{"compound": "Br6CdKLa", "space_group": "No. 163", "method": "r2SCAN+rVV10", "n(K 3p) per atom summed over filled states": 6.0, "barycentre of the filled part of the K 3p band referenced to the valence band edge Ev [eV]": -11.52, "n(La 5d) per atom summed over filled states": 1.6, "n(La 4f) per atom summed over filled states": 0.2, "barycentre of the filled part of the La 4f band referenced to the valence band edge Ev [eV]": -0.54, "n(Cd 4d) per atom summed over filled states": 10}
{"compound": "C15H21N2P", "space_group": "No. 2", "method": "r2SCAN+rVV10", "n(N 2p) per atom summed over filled states": 4.1, "barycentre of the filled part of the N 2p band referenced to the valence band edge Ev [eV]": -4.28}
{"compound": "CaPtGa", "space_group": "P63/mmc", "method": "r2SCAN meta-GGA", "n(Pt 5d) per atom summed over filled states": 9.2, "occupied Pt 5d band centre relative to EF [eV]": -3.29, "n(Ga 4s) per atom summed over filled states": 1.5, "occupied Ga 4s band centre relative to EF [eV]": -6.54, "n(Ga 4p) per atom summed over filled states": 2.4, "occupied Ga 4p band centre relative to EF [eV]": -2.80}
{"compound": "AlC2GaZr4", "space_group": "No. 187", "method": "r2SCAN meta-GGA", "n(Al 3p) per atom summed over filled states": 2.2, "occupied Al 3p band centre relative to EF [eV]": -1.85, "n(C 2p) per atom summed over filled states": 3.3, "occupied C 2p band centre relative to EF [eV]": -3.04}
{"compound": "Au4Ga4Mg5", "space_group": "No. 87", "method": "r2SCAN meta-GGA", "n(Au 5d) per atom summed over filled states": 9.7, "occupied Au 5d band centre relative to EF [eV]": -5.46, "n(Ga 4s) per atom summed over filled states": 1.4, "occupied Ga 4s band centre relative to EF [eV]": -6.14, "n(Ga 4p) per atom summed over filled states": 2.5, "occupied Ga 4p band centre relative to EF [eV]": -4.11}
{"compound": "Ga2Pt9Sb", "space_group": "No. 123", "method": "r2SCAN meta-GGA", "n(Pt 5d) per atom summed over filled states": 9.0, "occupied Pt 5d band centre relative to EF [eV]": -3.57, "n(Ga 4s) per atom summed over filled states": 1.3, "occupied Ga 4s band centre relative to EF [eV]": -7.04, "n(Ga 4p) per atom summed over filled states": 2.1, "occupied Ga 4p band centre relative to EF [eV]": -5.14}
{"compound": "Co3In2Mg", "space_group": "No. 123", "method": "r2SCAN meta-GGA", "n(Co 3d) per atom summed over filled states": 7.9, "occupied Co 3d band centre relative to EF [eV]": -1.90, "n(In 5s) per atom summed over filled states": 1.1, "occupied In 5s band centre relative to EF [eV]": -6.49, "n(In 5p) per atom summed over filled states": 2.6, "occupied In 5p band centre relative to EF [eV]": -3.77}
{"compound": "Ra2PaP3", "space_group": "C2/m", "method": "r2SCAN+rVV10", "n(Pa 6d) per atom summed over filled states": 2.9, "n(Pa 5f) per atom summed over filled states": 1.6, "barycentre of the filled part of the Pa 5f band referenced to the valence band edge Ev [eV]": -0.77, "n(P 3p) per atom summed over filled states": 4.2, "barycentre of the filled part of the P 3p band referenced to the valence band edge Ev [eV]": -1.35}
{"compound": "C2La2Mn2N", "space_group": "No. 12", "method": "r2SCAN meta-GGA", "n(La 5d) per atom summed over filled states": 1.9, "occupied La 5d band centre relative to EF [eV]": -3.05, "n(La 4f) per atom summed over filled states": 0.2, "occupied La 4f band centre relative to EF [eV]": -2.14, "n(Mn 3d) per atom summed over filled states": 5.5, "occupied Mn 3d band centre relative to EF [eV]": -2.92}
{"compound": "Tl3U2PuSe6", "space_group": "C2/m", "method": "r2SCAN+rVV10", "n(Pu 6d) per atom summed over filled states": 2.0, "n(Pu 5f) per atom summed over filled states": 5.4, "barycentre of the filled part of the Pu 5f band referenced to the valence band edge Ev [eV]": -1.06, "n(Se 4p) per atom summed over filled states": 4.4, "barycentre of the filled part of the Se 4p band referenced to the valence band edge Ev [eV]": -3.39}
{"compound": "InIrRuZr", "space_group": "No. 216", "method": "r2SCAN meta-GGA", "n(In 5s) per atom summed over filled states": 1.1, "occupied In 5s band centre relative to EF [eV]": -7.15, "n(In 5p) per atom summed over filled states": 2.2, "occupied In 5p band centre relative to EF [eV]": -3.97}
{"compound": "IPbTeTl", "space_group": "No. 160", "method": "r2SCAN+rVV10", "n(Te 5s) per atom summed over filled states": 1.7, "barycentre of the filled part of the Te 5s band referenced to the valence band edge Ev [eV]": -10.78, "n(Te 5p) per atom summed over filled states": 4.4, "barycentre of the filled part of the Te 5p band referenced to the valence band edge Ev [eV]": -2.04, "n(I 5p) per atom summed over filled states": 5.2, "barycentre of the filled part of the I 5p band referenced to the valence band edge Ev [eV]": -2.65}